DFT results

HLE16 run on rhombohedral CdSiF6 (space group R-3) finished: me* = 0.80 m0
DFT (r2SCAN) run on tetragonal ordered Sc0.2In0.8N (space group I4/m) finished: me* = 0.15 m0
PBEsol+U run on NaCaAsO4 (space group I-4) finished: me* = 0.52 m0
HLE17 run on orthorhombic LuTiNO2 (space group I212121) finished: me* = 0.99 m0
DFT (PBEsol) run on orthorhombic Cs2Li4PSb (space group Pmm2) finished: me* = 0.25 m0
DFT (LDA) run on monoclinic BiSbS2Te (space group P2/m) finished: me* = 0.12 m0
LDA+SOC run on monoclinic ScBrI2 (space group C2/m) (remark: doubtful) finished: me* = 0.86 m0
DFT (r2SCAN) run on cubic perovskite BaSiO3 (space group Pm-3m) finished: me* = 0.25 m0
DFT (r2SCAN) run on monoclinic SrPbNb2O8 (space group C2/m) finished: me* = 2.68 m0
hybrid DFT (HSE06) run on K2TeCl4I2 (space group I4/m) finished: me* = 0.69 m0
r²SCAN+D3(BJ) run on Na2SbO3F (space group I4mm) finished: me* = 0.41 m0
r²SCAN+rVV10 run on monoclinic PbMg5Se6 (space group C2/m) finished: me* = 0.41 m0
DFT (PBEsol) run on hexagonal BaZnOTe (space group P63mc) finished: me* = 0.18 m0
TASK run on trigonal K2CuIrH6 (space group P-3m1) finished: me* = 0.79 m0
WC run on Na2MgZnB2N4 (space group C222) finished: me* = 0.43 m0
optPBE-vdW run on rhombohedral BaGeF6 (space group R-3) finished: me* = 0.70 m0